First-principles data

With revPBE, we obtain for PbHfO3 in Amm2, No. 38 (remark: doubtful: it includes the strain energy of another functional's geometry) an E − E(Pm-3m) of -25.73 meV per atom.